Computed values

When a nearest-neighbor Al(Y)–V(O) pair in C-type Y2O3 (q = 0, 6-fold coordinated Y site, host Y–O bond lengths 2.25–2.33 Å) is calculated with r²SCAN (remark: such values missed their lab check, which had only other elements), the initial-state Y 3d binding-energy shift from the perfect crystal (mean over 2 atoms 2.9 Å from the defect's centre) is 0.01 eV, the initial-state Y 3d binding-energy shift from the perfect crystal (one atom 3.1 Å from the defect's centre) is 0.24 eV, the initial-state Y 3d binding-energy shift from the perfect crystal (one atom 3.6 Å from the defect's centre) is -0.09 eV, the initial-state Y 3d binding-energy shift from the perfect crystal (one atom 3.7 Å from the defect's centre) is 0.18 eV, the initial-state Y 3d binding-energy shift from the perfect crystal (one atom 3.8 Å from the defect's centre) is -0.12 eV and the initial-state Y 3d binding-energy shift from the perfect crystal (one atom 3.9 Å from the defect's centre) is 0.17 eV.